Calculated properties

At the level of a mean-field microkinetic model on rev-vdW-DF2 (worse than guessing on published processes), thermal ALD of W on W(110) from WCl5, then Si2H6 (doses: 10 Pa for 2 s then 100 Pa for 10 s, with 5 s purges) (remark: this model missed its lab check; some by-products' volatility is assumed; rests on which adsorbates are assumed to crowd each other; the precursor may go on decomposing, so the real window may end far lower; the film may be impure; by-products leave only because the model's crowding weakens their binding; the window has gaps) shows a maximum ALD window temperature in a 50–400 °C scan of 400 °C.
According to LAK on r2SCAN geometries, an O atom (bonded to 4 In at 2.06 to 2.45 Å) in In-Zn-O in the amorphous phase (In:Zn at. ratio 5:1) (melt-quench model no. 3, without defects) (remark: such values missed their lab check; a learned potential made the glass) has a ¹⁷O NMR quadrupolar coupling parameter C_Q of 2.12 MHz.
According to RPBE at r2SCAN's lattice, the Sn-H pair (Sn_In–H_i) in zincblende indium monophosphide (space group F-43m) (defect charge 0, point group C3v) has a H–P bond length at the defect (64-site supercell, single k-point) of 1.455 Å.
At the HISS + transition-state theory with a kT/h prefactor level, a regular Si-N bond near the interface of nitrided SiO2 on Si0.75Ge0.25(110) strained to Si (0.2 Å into the amorphous SiO2 from interface 1, total charge 0, reaction: Si-N + H2 → Si-H + H-N) (remark: one path at one site in one model; may include a change elsewhere in the stack; not checked against measurements) shows a log10 of the ZPE-corrected forward rate constant in s⁻¹ at 125 °C of -1.9, a log10 of the ZPE-corrected forward rate constant in s⁻¹ at 400 °C of 4.4, a decadic logarithm of the ZPVE-corrected rate constant of the reverse reaction in s⁻¹ at 125 °C of -12.1 and a decadic logarithm of the ZPVE-corrected rate constant of the reverse reaction in s⁻¹ at 400 °C of -1.7.
According to transition-state theory on HSE06-D3(BJ)//r2SCAN+rVV10, the reaction Pb (adatom) + Si (top layer) → Pb (top layer) + Si (adatom) (an adatom's exchange into the top layer) on clean Si0.75Ge0.25(001)-(2×1), coherently strained to the Si lattice constant (−1.0%) (slab model with a 2.36 nm² lateral cell) (remark: not checked against measurements; a structure isn't fully relaxed; one random arrangement of the alloy) has a log k (base 10, s⁻¹), 400 °C of 1.8, a log k (base 10, s⁻¹), 600 °C of 4.4, a log k (base 10, s⁻¹), 800 °C of 6.0 and a log k (base 10, s⁻¹), 1000 °C of 7.1.
At the r²SCAN level, interstitial Br (Br_i) in orthorhombic dinickel silicide (space group Pnma) (most stable site, Br takes a site of Si and pushes that atom out, Br next to 9 Ni and 1 Si, host Si/Ni displaced off the lattice sites, Br taken from HBr with release of H2) (remark: not checked against measurements; the whole cell distorts with the interstitial, so it may depend much on the cell's size; the small cell strains the interstitial, raising its energy) shows a solution energy without ZPE correction of 8.10 eV and a heat of solution with zero-point correction of 8.10 eV.
According to r2SCAN molecular dynamics, the recoil ejection of F from the surface of hydroxylated monoclinic HfO2(001), with 7.6 bridging OH per nm², then modified (added HF: 0.9 per nm²) (kick along the outward normal to the F atom, which has 1 F-Hf bond to the surface and lies 0.08 Å below the highest atom, 1.06 nm² cell at 0 K, one trajectory after a recoil of 8.409 eV) (remark: the fragment may still share charge with the slab where its flight was stopped) has a largest force drawing F back toward the surface of 2.59 eV/Å, a F height change z − z0 at the peak restoring force of 0.63 Å, a polar ejection angle θ as the F clears the surface of 9 deg, an E∥ of F as it clears the surface of 0.07 eV, a slab KE as F clears the surface of 0.34 eV and a maximum displacement magnitude among slab atoms when the F recoil has just cleared the surface of 0.98 Å.
According to DD-r2SCAN, the Sb-Si pair (Sb_Si–Si_i) in diamond cubic elemental silicon (spin magnetic moments of 1 and 0 μB in charge states 0 and -1, respectively) (remark: it has rearranged away from the named sites; such values missed their lab check) has a 0 K emission peak width (FWHM) for capture of a CBM electron by the 0 charge state of 0.06 eV and a 0 K emission peak width (FWHM) for capture of a VBM hole by the -1 charge state of 0.06 eV.
At the optB88-vdW//rev-vdW-DF2 level, the reaction Cu(hfac)(cod)* → Cu(cyclo[CH2CH2CHCHCH2CHCHCH])(hfac)* + H* on Al-terminated θ-CuAl2(001) precovered with 21.9 Cu per nm² (1.83 nm² cell, cod: 1,5-cyclooctadiene, hfac: hexafluoroacetylacetonate) (remark: the same calculation in rev-vdW-DF2 missed its lab check on clean surfaces' barriers; the surface itself rearranges; the layer rearranges into a lower form than its reference; an adsorbed state may be short-lived; it may split as it lands; the barrier may be far too high, as the path may not begin at the reactant's lowest pose; counts from the reactant's rearranged layer; the top may be too high, as its layer is in a higher form than the reactant's; the layer is metastable) shows a reaction barrier measured from the adsorbed reactant of 1.22 eV.
According to r²SCAN, interstitial hydrogen near the interface between amorphous La2O3 and the underlying amorphous SiO2 (within amorphous La2O3, 1.8 Å off interface 2, attached to 1 O in charge state q = +1, to 3 La in charge state q = -1, electron chemical potential at the VBM of a-La2O3, H2 molecules as reference) (remark: one site in one model; includes a wider rearrangement of the stack; not converged with the cell's size; not checked against measurements) has a formation energy for a defect charge of +1 of -2.24 eV.
At the RPBE//rev-vdW-DF2 level, the bimolecular surface step from Al(N(CH3)2)3* + NiCl2* to Al(N(CH3)2)3Cl* + NiCl* on NiAl(100) terminated by Al atoms (remark: this method puts whole depositions too far uphill) shows a reaction energy with each species adsorbed separately of 0.37 eV.
According to rev-vdW-DF2, WCl adsorbed on Si-terminated tetragonal WSi2(112) precovered with 4.8 I per nm² (1.24 nm² cell) has a nearest-neighbour W_ads–Si_surf distance of 2.51 Å, a d_min(W_ads-W_surf) of 3.18 Å and an internal W-Cl bond length of the adsorbate of 2.32 Å.
According to r²SCAN, interstitial C (C_i) in rhombohedral yttrium oxide fluoride (space group R-3m) (remark: the spin is unsure; a lower state may be missing; this charge state isn't settled) has a local magnetic moment on the C atom in charge state +1, within its PAW sphere of 0.35 Bohr magnetons and a local magnetic moment on the C atom in charge state -1, within its PAW sphere of 0.29 Bohr magnetons.
According to RPBE//rev-vdW-DF2, CH2C(CH)N(ads) on CoSi2(110) with Co/Si termination (remark: the same calculation in rev-vdW-DF2 missed its lab check) has a ΔE_form with CH4, NH3 and H2 gases as the energy reference of 4.02 eV.
At the r2SCAN+rVV10 level, SiH2(NHtBu)2 adsorbed on Ge(100)-(2×1), with one OH and one H on each dimer, and every OH on the same side of the row (coverage 0.39 per nm², intact) (remark: at best metastable, as a reacted form is lower in r2SCAN+rVV10) shows a shortest hydrogen bond donated by surface O-H groups, H···N distance of 1.76 Å, a largest change in Si–N bond distance upon adsorption of 0.022 Å, a largest change in C–N bond distance upon adsorption of 0.021 Å and a largest change in N–H bond distance upon adsorption of 0.011 Å.
At the r²SCAN level, an O atom (bonded to 1 In and 3 Ga; 3.38 Å from the defect) at an O vacancy (charge 0; the missing O was bonded to 3 In and 1 Ga; nearest metals In at 1.7 Å, Ga at 2.1 Å, In at 2.3 Å, In at 2.4 Å and Ga at 3.0 Å) in In-Ga-O in the amorphous phase (In:Ga at. ratio 1:2) (remark: such values missed their lab check; a learned potential made the glass) shows a ¹⁷O NMR quadrupolar coupling parameter C_Q of 1.92 MHz and an EFG tensor asymmetry of 0.51.